| compound | space group | system | theory | remark | result |
|---|---|---|---|---|---|
| WTiSiGe3 | Amm2 | - | HSE12+SOC | - | calculated bandgap energy 0.0 eV |
| Y2AgCu | P4/mmm | - | r2SCAN | - | resistivity ρ at 300 K 20 μΩ·cm |
| LaSiGe | P6/mmm | - | r2SCAN | - | calculated bandgap energy 0.0 eV |
| SrNiSi2 | R3m | - | mBEEF | - | cell volume per atom 19 Å3/atom |
| CoPt3Ni4 | P4/mmm | - | PBEsol | - | cell volume per atom 12 Å3/atom |
| Rh2AuGe | P4/mmm | on the lattice of Rh2CuGe | MS-B86bl | - | D(E) averaged from about 0.2 eV below to about 0.2 eV above EF 0.500 states/eV per atom; mean magnitude of the group velocity on the Fermi surface 4.159 10⁵ m/s |
| K2HgSiSe4 | I-42m | -2.4% uniaxial strain along [001] | PBEsol | - | static dielectric constant ε0 11 |
| ordered Cs0.5Rb0.5O | Imm2 | - | LDA | - | electron band mass 0.57 m₀ |
| SnPbSi | P-3m1 | - | HSE06 | - | cell volume per atom 31 Å3/atom |
| Na2ZnSnSeS3 | Cm | - | r2SCAN | - | static dielectric constant ε0 7 |
| Ag2Zn2AlGaTe6 | P1 | at 1.5 GPa | PBEsol | - | calculated bandgap energy 0.4 eV |
| MgMnNi4Au2N2 | I4/mmm | - | HSE03 | not the ground state | D(E) averaged from about 0.2 eV below to about 0.2 eV above EF 0.161 states/eV per atom; spin polarization near the Fermi level -17.47 %; highest spin magnetic moment among all atomic sites 3.487 μB |